DFT results

Zr-site Mg in amorphous Ni₅₀Zr₅₀, sample mean, one value per site by r2SCAN (remark: this method missed its lab check; a learned potential made the glass; only 2 sites gave a value; sites were chosen for an easy hop of the host's atom) -> Ea(vacancy hop) − Ea(Zr self-hop), from barrier difference minus vacancy binding 0.07 eV